r2SCAN meta-GGA run on Heusler Ni2MnGe in Fm-3m finished: density = 8.48 g/cm³, energy above competing phases = 24 meV/atom, cohesive energy = 4.39 eV/atom, states at Fermi level = 0.52 per eV per atom
r2SCAN meta-GGA run on MgCa₃Te₄ in R3̄m finished: shear modulus = 26 GPa, Young's modulus = 65 GPa
HSE06 hybrid DFT run on aluminum iodate (Al(IO₃)₃) in P6₃ finished: theoretical least direct gap = 5.18 eV, density = 4.88 g/cm³, energy above competing phases = -42 meV/atom
optB86b-vdW run on SbI₃Br₂Cl₆ in P1̄ finished: net magnetic moment = 0.00 μB/atom
HSE06+D3 run on ZnAlAsS in R3m finished: formation energy = -0.75 eV/atom
r2SCAN meta-GGA run on rock salt niobium carbide finished: density = 7.74 g/cm³, energy above competing phases = 5 meV/atom, cohesive energy = 7.66 eV/atom, states at Fermi level = 0.35 per eV per atom; vs experiment: density = 7.82 g/cm³ (face-centred cubic), cohesive energy = 8.16 eV per atom (NaCl type)
rev-vdW-DF2 run on Ga₂Sr₂I in P6₃/mmc finished: formation energy = -0.92 eV/atom
r2SCAN meta-GGA run on Pd₂Co in Immm finished: formation energy = 0.01 eV/atom
G₀W₀@r²SCAN run on Bi₂Pt₂Cs in I4/mmm finished: lifetime of electrons at 2 eV by G0W0 = 4.1 fs, inelastic mean free path of electrons at 2 eV by G0W0 = 3.0 nm, inelastic mean free path of electrons at 5 eV by G0W0 = 1.63 nm, lifetime of holes at 2 eV by G0W0 = 6.6 fs, inelastic mean free path of holes at 2 eV by G0W0 = 2.0 nm
r²SCAN+rVV10 run on Al₂InN₃ in Cmc2₁ finished: bulk modulus = 189 GPa
r2SCAN meta-GGA run on fcc gold (111) finished: surface energy = 0.87 J/m2; vs experiment: Au (fcc, Fm-3m): mean surface energy = 1.4 J/m²
r2SCAN meta-GGA run on IrLiK₃O₄ in C2/c finished: density = 4.31 g/cm³, energy above competing phases = -40 meV/atom, cohesive energy = 4.03 eV/atom
r2SCAN meta-GGA run on Mo₇Ta (114) in Immm finished: surface energy = 3.05 J/m2
r2SCAN meta-GGA run on MoHf₂Si₂ in P4/mbm finished: volume = 16.6 Å³/atom
r2SCAN meta-GGA run on Ca2Ga7Ge in P-4m2 finished: net magnetic moment = 0.00 μB/atom
HSE06 hybrid DFT run on GeO in P212121 finished: theoretical band gap = 1.68 eV
r²SCAN, with independent particles run on Co₂Fe₁₃ in C2/m finished: film's extinction coefficient k at 193 nm = 1.61, film's refractive index n at 193 nm = 0.82
r²SCAN+rVV10 run on Li2PdGe in F-43m finished: formation energy = -0.54 eV/atom
r2SCAN meta-GGA run on VLaN₃ in P1 finished: net magnetic moment = 0.00 μB/atom
r²SCAN+rVV10 run on ordered AgInTe₀.₅S₁.₅ in C2 finished: theoretical band gap = 0.72 eV
r2SCAN meta-GGA run on bixbyite indium oxide in Ia3̄ finished: electronic permittivity by r2SCAN = 4.29; vs experiment: electronic permittivity = 4.08 (single crystal)
r²SCAN+rVV10 run on Sc2SeS2 in Fddd finished: volume = 22.0 Å³/atom
HSE06+D3 run on SnSeS in P3m1 finished: volume = 23.2 Å³/atom
r2SCAN meta-GGA run on ordered Hg₀.₅Cd₀.₅Se₀.₅S₀.₅ (011̄8) in R3m finished: surface energy = 0.29 J/m2
r²SCAN+U run on Ba2NiUO6 in Fm-3m, (111) surface finished: surface energy = 0.98 J/m2
Boltzmann equation in r²SCAN+U run on Sr2CuTeO6 in I4/m (remark: without scattering by spins) finished: ratio of the best direction's lattice thermal conductivity to the worst's at 300 K by the Boltzmann equation in r2SCAN+U = 1.27, lattice thermal conductivity in its worst direction at 300 K by the Boltzmann equation in r2SCAN+U = 2.45 W/(m K), mean lattice thermal conductivity at 300 K by the Boltzmann equation in r2SCAN+U = 2.89 W/(m K), mean lattice thermal conductivity in r2SCAN+U at 300 K in grains of 20 nm = 1.8 W/(m K)
r2SCAN meta-GGA run on yttrium pyrogermanate (Y₂Ge₂O₇) in P2₁/c finished: density = 4.72 g/cm³, energy above competing phases = 28 meV/atom, cohesive energy = 6.09 eV/atom
r²SCAN+rVV10 run on Ti₂ErNaO₆ in Pmn2₁ finished: hydrostatic piezoelectric coefficient = 10.6 pC/N, least principal strain coefficient in a field along the polar axis = -2.2 pC/N, largest piezoelectric shear coefficient = 87.2 pC/N, largest coupling of a shear thickness vibration = 38.0 %
Meep, on r²SCAN run on RhBa₃O₅ in Immm finished: wire-grid extinction ratio at 193 nm = 16.5 dB, wire-grid transmittance at 193 nm = 37 %
r2SCAN meta-GGA run on GaLa₄Te₃ in P2/c finished: formation energy = -1.58 eV/atom
HSEsol run on Ga2Te3 in Cc finished: static dielectric constant = 12.5
r²SCAN+rVV10 run on Ti₃HfN in Pmn2₁ finished: formation energy = -0.87 eV/atom